DFT results

We ran PBEsol+DMFT on a (110) slab of SnCoRhTi in F-43m, No. 216 (8.7 Å film) (remark: not the ground state) and found that its theoretical bandgap energy is 0.00 eV. When In2TlN3O6 in C2, No. 5 is calculated with DFT (PBEsol), the theoretical bandgap energy is 0.75 eV. When Y2GaTe in Cmcm is calculated with HISS, the theoretical bandgap energy is 0.00 eV. We ran HISS+SOC on an atomically thin sheet of Na2H6PtO6 in P-3, No. 147 (1 layer) and found that its theoretical bandgap energy is 5.69 eV.